Calculated properties

compound  space group  method  V/N [A^3/atom]
TiNi$_6$Ge  P4/mmm, No. 123  DFT-r2SCAN  11.2
TlCrSe$_2$  P6$_3$/mmc, No. 194  DFT-r2SCAN  23.5
RbKPd  P6$_3$/mmc, No. 194  DFT-r2SCAN  35.0
Ag$_3$Fe$_2$O$_5$  C2/m, No. 12  r2SCAN+U  12.8